Computed values

According to r2SCAN+rVV10, LiBaAs (P6₃/mmc, #194) has a net magnetic moment μ of 0.00 μB/atom.